When the reaction Ta(N(CH3)2)2* + H* → Ta(N(CH3)2)* + HN(CH3)2* on Al-terminated Al3Ta(110) is calculated with harmonic transition-state theory on rev-vdW-DF2 (remark: this method missed its lab check on barriers; the saddle is only one stage's, and another may be higher; DFT didn't follow the whole path), the log10 of the forward rate constant in s⁻¹ (200 °C, per site at unit coverages) is -0.3, the log10 of the forward rate constant in s⁻¹ (300 °C, per site at unit coverages) is 2.3, the log10 of the forward rate constant in s⁻¹ (400 °C, per site at unit coverages) is 4.0 and the log10 of the backward rate constant in s⁻¹ (300 °C, per site at unit coverages) is 5.9. We ran PBEsol + defect scattering theory on a copper-for-vanadium substitution in VSi2 (vanadium silicide) in P6_222 (remark: not checked against measurements; only the initial slope, as a whole at.% may add far less) and found that its residual resistivity in the dilute limit (averaged over directions) is 67.2 μΩ cm per at.%. When a ferroelectric o-phase (Pca21) Hf0.5Zr0.5O2 (001) layer between two grounded Ti-terminated TiN (111) contacts (8 cation planes thick, ordered alloy, rock-salt TiN strained to fit the film, abrupt single-domain model, polarization counted from cubic fluorite, with Ti in place of all the outermost cations at its top interface, polarized away from the top interface) is calculated with r²SCAN+rVV10 (remark: not checked against measurements; the film became distorted at an interface), the out-of-plane zero-field polarization of the structure in the film's middle (counted from cubic fluorite) is 45.1 μC/cm², the electric displacement field in the film's middle is 43.0 μC/cm², the out-of-plane strain in the film's middle (relative to the bulk at the same in-plane lattice) is 0.3 % and the mean out-of-plane polar cation-anion offset in the bulk is 0.29 Å. When the gas-phase reaction Sb(iBu)Cl2 → SbCl2 + iBu is calculated with a collision-limit estimate on r²SCAN-D4//PBE0-D3(BJ) (remark: not checked against measurements), the log10 of an upper bound on the high-pressure rate constant in s⁻¹ (200 °C) is -4.2, the log10 of an upper bound on the high-pressure rate constant in s⁻¹ (300 °C) is 0.1 and the log10 of an upper bound on the high-pressure rate constant in s⁻¹ (400 °C) is 3.0. When the jump of one host Mo atom into a neighboring Mo vacancy in MoSi2 (molybdenum silicide) in I4/mmm (3.2 Å jump with fractional vector 0, -1, 0) is calculated with PBEsol + a wind-force scattering model (remark: the same calculation in r2SCAN missed its lab check; the scattering model may not suit this case; may be far off, as the crystal has few carriers; its sign is often wrong in transition metals), the electron-wind coefficient K, the wind's effective charge times the resistivity (negative if pushed along the electron flow) (current along the jump) is -2187 μΩ cm. When nitrogen atom bound to the bare copper(111) surface (coverage 1.14 per nm²) is calculated with rev-vdW-DF2, the shortest bond from adsorbate N to surface Cu is 1.83 Å. We ran HSE06 on r²SCAN geometries on a Ga atom (neighbours O at 1.87, 1.93, 1.98 and 2.02 Å; H at 1.79 Å; nearest metal Ga at 2.83 Å; 1.74 Å from the defect) at an O vacancy holding one H (charge 0; as H on metal; the missing O was bonded to 3 Ga; nearest metals Ga at 1.7 Å, Ga at 1.7 Å, Ga at 2.0 Å, Ga at 3.3 Å and Zn at 3.4 Å) in non-crystalline Ga-Zn oxide of metal composition Ga:Zn = 2:1 (remark: not checked against measurements; a learned potential made the glass; this method's Ga and In couplings were 30 to 70% too small in two measured radicals; the isotropic part lacks core polarization; this form is never the stable one in HSE06) and found that its isotropic ⁶⁹Ga hyperfine coupling is 99.0 MHz, its principal ⁶⁹Ga hyperfine value (smallest in size) is 84.0 MHz, its principal ⁶⁹Ga hyperfine value (middle in size) is 85.0 MHz and its principal ⁶⁹Ga hyperfine value (largest in size) is 129 MHz. When Cu2SnTe3 in Imm2 (r2SCAN structure, axes a < c < b) is calculated with LAK + Boltzmann transport with a constant relaxation time (remark: the same calculation in r2SCAN missed its lab check on Hall coefficients for a constant mean free path; without dispersion, so weakly bound layers or chains may lie too far apart; its Fermi surface is small, so slight doping could change this greatly; it has a gap, or nearly one, in some functional, so may be no metal; a component's sign depends on the scattering that is assumed; so anisotropic that a polycrystal's value can lie far from the mean), the ordinary weak-field Hall coefficient at 295 K (negative if electron-like) (field along a) is -714 ×10⁻¹⁰ m³/C, the ordinary weak-field Hall coefficient at 295 K (negative if electron-like) (field along b) is -365 ×10⁻¹⁰ m³/C, the ordinary weak-field Hall coefficient at 295 K (negative if electron-like) (field along c) is -755 ×10⁻¹⁰ m³/C and the ordinary weak-field Hall coefficient at 295 K (negative if electron-like) (averaged over directions) is -611 ×10⁻¹⁰ m³/C. We ran ωB97M-V/SMD//B3LYP-D4 with no outer waters on [Au(C3H3O4)(OH)]⁻(aq) (linear, singlet, ligand bound by 1 carboxyl O, protonated at carboxyl O; ligand, in any protonation state: malonate) and found that its intrinsic atomic orbital charge on Au is 0.47 e, its intrinsic atomic orbital charge on the malonate ligand is -0.78 e, its intrinsic atomic orbital charge on the hydroxide ligand is -0.69 e and its intrinsic atomic orbital charge on the most positive H is 0.395 e. When Ag on Si's site in 4H-SiC in P63mc (on the hexagonal site of Si, net spin 2 μB at charge +1 and 3 μB at charge 0) is calculated with HISS + one-dimensional multiphonon theory with HSE06 coupling (remark: such values missed their lab check badly, and real capture can be far faster), the direct multiphonon capture cross-section at 300 K (hole capture at charge 0) is 5.4e-15 cm². When a Si dangling bond (backed by two C and one N) near the interface of nitrided SiO2 on 4H-SiC(11-20) (0.6 Å into the 4H-SiC from interface 2, total charge -1, reaction: Si-H → bare Si + H in a nearby bond) is calculated with HISS + transition-state theory with a kT/h prefactor (remark: one path at one site in one model; the bonds that change differ from those named; the same calculation in HSE06 missed its lab check), the log10 of the zero-point-corrected reverse rate per second (at 125 °C) is 10.0 and the log10 of the zero-point-corrected reverse rate per second (at 400 °C) is 11.4. We ran rev-vdW-DF2 on the surface reaction CH3C(CH)CHC(CH3)CH2O(ads) + O(ads) → CH3C(C)CHC(CH3)CH2O(ads) + OH(ads) on Ru(0001) (remark: not checked against measurements) and found that its reaction energy (each species adsorbed separately) is 0.34 eV. We ran PBE0-D3(BJ)//ωB97X-D3(BJ) on the CH2I + Cl⁻ channel of DEA to gaseous CH2ClI (remark: not checked against measurements) and found that its thermochemical threshold energy at 0 K is -0.19 eV. When Cr(CO)6 adsorbed on Si(111), with one H on each top Si atom (coverage 0.87 per nm², intact) is calculated with r²SCAN+rVV10, the shortest nonbonded distance from adsorbate O to surface H is 2.79 Å. We ran PBEsol (partly with r²SCAN force constants) + T-matrix and Boltzmann transport on a rhenium-for-germanium substitution in zincblende Ge0.5Si0.5 (ordered model, charge -1, no free-carrier scattering) (remark: the same calculation in r2SCAN missed its lab check on dopants that give free carriers; the real, disordered material conducts heat much less well) and found that its threshold defect concentration (lowering the lattice thermal conductivity at 300 K by 10%) is 2.5e+18 cm⁻³ and its threshold defect concentration (lowering the lattice thermal conductivity at 300 K by 50%) is 5.2e+19 cm⁻³. We ran HSE06 on r²SCAN geometries on an O atom (bonded to 4 In; 3.75 Å from the defect) at an O vacancy (charge 0; the missing O was bonded to 1 Ga and 2 Zn; nearest metals Ga at 1.6 Å, Zn at 1.7 Å, Zn at 1.8 Å, In at 3.0 Å and Ga at 3.4 Å) in amorphous mixed oxide of indium, gallium and zinc in the atomic proportions 5:1:3 (remark: such values missed their lab check; a learned potential made the glass) and found that its quadrupole coupling C_Q of ¹⁷O is -1.65 MHz. We ran r²SCAN-D4//ωB97X-D3(BJ) on gaseous Ti(OtBu)3 (name: tris(tert-butoxo)titanium) (remark: not checked against measurements) and found that its vertical ionization energy is 6.24 eV, its adiabatic ionization energy is 5.96 eV, its vertical electron affinity is 0.00 eV, its adiabatic electron affinity is 0.06 eV and its anion vertical detachment energy is 0.17 eV. When MoCpN(CO) adsorbed on Mo(110) is calculated with r²SCAN+rVV10//rev-vdW-DF2 (remark: the same calculation in rev-vdW-DF2 missed its lab check), the formation energy (against Mo(s), CH4(g), H2O(g), NH3(g) and H2(g)) is 4.11 eV. We ran DFT-HSE06 on wurtzite ZnO with Hf on 4.17% of the cation sites and compensating vacancies on 4.17% of the cation sites (stress-free, one quasi-random Zn44Hf2O48 cell, single domain) (remark: not checked against measurements) and found that its elastic constant C11 is 188 GPa, its elastic constant C12 is 106 GPa, its elastic constant C13 is 90 GPa, its elastic constant C33 is 146 GPa and its elastic constant C44 is 40 GPa. When an argon-for-nickel substitution in Ni-Al compound NiAl in Pm-3m is calculated with PBEsol + defect scattering theory (remark: not checked against measurements), the residual resistivity in the dilute limit is 14.5 μΩ cm per at.%. We ran PBEsol ΔSCF on r²SCAN+rVV10 geometries on a C atom (bonded to 3 H and C) of intact adsorbed EtCOOH on amorphous SiO2 after drying, with 1.4 free OH/nm² and exposed, strained Si centers (coverage 0.69 per nm²) (remark: its lab check passed, but had no case like this; one small patch, and a learned potential made the glass; the surface is metastable, as it has a lower form; at best metastable, as a reacted form is lower) and found that its core-level C 1s binding energy (from the vacuum level of the adsorbate-free surface, calibrated to one measured line) is 291.32 eV. When the gas-phase reaction SiHCl3 + NH3 → SiCl3(NH2) + H2 is calculated with ωB97M(2)//PBE0-D3(BJ) (remark: not checked against measurements; the barrier from the reactants' complex may be much higher), the activation enthalpy at 298 K (one step, from separated reactants) is 160.8 kJ/mol. When the transition state in the aqueous cleavage of the Ga-O bond of Ga(OH)2(H2O)-OSi(OH)3 (a cluster model of a silicate of Ga) by acid hydrolysis with H3O⁺ (3 further explicit waters, etchant at 1 mol/L, hydrolysis; at this point: Ga-O breaks) is calculated with ωB97M-V/SMD//B3LYP-D4, the Ga-O Wiberg bond order (bond to the leaving group) is 0.13, the intrinsic atomic orbital charge on the central Ga is 1.40 e and the intrinsic atomic orbital charge on the leaving O is -0.87 e. When an O atom (bonded to 1 In and 2 Ga at 1.82 to 2.15 Å) in amorphous mixed oxide of indium, gallium and zinc in the atomic proportions 1:3:2 (defect-free, quenched sample 5) is calculated with LAK on r²SCAN geometries (remark: such values missed their lab check; a learned potential made the glass), the quadrupole coupling C_Q of ¹⁷O is 5.22 MHz. We ran HSE06 on r²SCAN geometries on an O atom (bonded to 3 Ga at 1.80 to 1.93 Å) in amorphous In-Ga oxide (In:Ga = 1:5) (defect-free, quenched sample 1) (remark: such values missed their lab check; a learned potential made the glass; the sign means little, as η is near 1) and found that its quadrupole coupling C_Q of ¹⁷O is -5.38 MHz. We ran DD-r²SCAN on W on Ga's site in InGaZnO4 in P2/m (with its cations ordered, in its lowest form at each charge) (remark: not checked against measurements) and found that its transition level above valence band (+3/+2) is 2.57 eV, its pressure coefficient of the transition level's height above the valence band (+3/+2) is -30 meV/GPa and its pressure coefficient of the transition level's depth below the conduction band (+3/+2) is 53 meV/GPa. We ran ωB97M-V//ωB97X-D3(BJ) on the gas-phase dissociative electron attachment e⁻ + Et2S2 → CH3CH2SSCH2CH2⁻ (as loosely held pieces) + H (parent molecule: diethyl disulfide) (remark: not checked against measurements) and found that its thermochemical threshold energy at 0 K is 2.09 eV. When the etch reaction LaF3(s) + 3 H(Me2amd)(g) → La(Me2amd)3(g) + 3 HF(g) (Me2amd = N,N'-dimethylacetamidinate) of bulk LaF3 in P-3c1 is calculated with ωB97M-V//r²SCAN+rVV10 (remark: only r2SCAN+rVV10 has a lab check's verdict), the overall reaction energy per atom removed is 6.40 eV. We ran r²SCAN ΔSCF on r²SCAN+rVV10 geometries on a C atom (bonded to 2 O and C, and to O of the surface) of intact adsorbed CF3COOH on Ir(111), with a quarter layer of O in fcc hollows (2×2) (coverage 0.98 per nm²) (remark: not checked against measurements; at best metastable, as a reacted form is lower; a bond of the surface opens) and found that its core-level C 1s binding-energy shift (relative to C bonded to 2 O and C in gaseous CF3COOH, after adding the adsorbate-free surface's work function) is -2.89 eV, its initial-state part of the C 1s shift (relative to C bonded to 2 O and C in gaseous CF3COOH, after adding the adsorbate-free surface's work function) is 0.48 eV and its final-state (screening) part of the C 1s shift (relative to C bonded to 2 O and C in gaseous CF3COOH, after adding the adsorbate-free surface's work function) is -3.37 eV. When an In atom (bonded to 6 O; 3.77 Å from the defect) at interstitial H (charge +1; as a hydroxyl; nearest metals Ga at 2.3 Å, Zn at 2.4 Å, Ga at 2.7 Å, Zn at 2.9 Å and Ga at 3.6 Å) in amorphous mixed oxide of indium, gallium and zinc in the atomic proportions 1:1:2 is calculated with LAK on r²SCAN geometries (remark: such values missed their lab check, which had only other elements; a learned potential made the glass), the quadrupole coupling C_Q of ¹¹⁵In is -165 MHz. When an oxygen monovacancy neighboring a lanthanum-for-hafnium substitution in monoclinic HfO2 (charge -2, spin 1/2, on the O site with 3 Hf at a mean 2.08 Å, about C1 symmetry, nucleus: O with 3 Hf at 2.05 to 2.10 Å, 3.7 Å from the atom with the most spin) is calculated with PBEsol on HSE06 geometries, the isotropic ¹⁷O hyperfine coupling a is -17.8 MHz, the axial ¹⁷O hyperfine coupling b (A∥ = a + 2b) is -3.76 MHz, the quadrupole coupling eQVzz/h of ¹⁷O is 0.77 MHz and the net spin on the atom (in its Voronoi cell) is 0.055 electrons. When the dissociation step *CH2C → *CH2 + *C on the Si-terminated (110) facet of Mo3Si is calculated with r²SCAN+rVV10//rev-vdW-DF2 (remark: the same calculation in rev-vdW-DF2 missed its lab check), the activation barrier from the adsorbed reactant is 1.80 eV.